We ran r²SCAN+U on Cu1 Hg1 O2 in I4₁/a, #88 and found that its maximum altermagnetic splitting ΔE_max is 0.30 eV, its average altermagnetic (AM) splitting of opposite-spin bands is 0.077 eV and its stabilization energy of the best altermagnetic state over the best non-altermagnetic state is 3.3 meV per magnetic atom.

We ran r²SCAN+U on Ni2 O7 V2 in Fdd2, #43 and found that its maximum altermagnetic splitting ΔE_max is 0.46 eV, its average altermagnetic (AM) splitting of opposite-spin bands is 0.049 eV and its stabilization energy of the best altermagnetic state over the best non-altermagnetic state is 0.3 meV per magnetic atom.

We ran r²SCAN+U on Ni1 O3 Sn1 in R3c, #161 and found that its maximum altermagnetic splitting ΔE_max is 0.19 eV, its average altermagnetic (AM) splitting of opposite-spin bands is 0.032 eV and its stabilization energy of the best altermagnetic state over the best non-altermagnetic state is 5.3 meV per magnetic atom.

When Mn1 Se2 Zn1 in I-42d, #122 is calculated with DFT-r2SCAN, the maximum altermagnetic splitting ΔE_max is 0.22 eV, the average altermagnetic (AM) splitting of opposite-spin bands is 0.025 eV and the stabilization energy of the best altermagnetic state over the best non-altermagnetic state is 16.6 meV per magnetic atom.